First-principles data

Calculations on WS3 (Pm-3m) with HSEsol yield a computed band gap of 0.00 eV.

As measured, bulk BN (hexagonal, P63/mmc) has a band gap of 6.4 eV (approximate). Calculations on the (112̄0) surface plane of w-BN (12.8 Å film) with PBE0@PBE yield a computed band gap of 6.17 eV.

Calculations on ordered In₀.₅Ga₀.₅Se (P3̄m1) with PBEsol+D3(BJ) yield a computed band gap of 0.33 eV.

With vdW-DF-cx, we obtain for a 2D form of GeTiO₃ (R3̄) (1 layer) a computed band gap of 1.91 eV.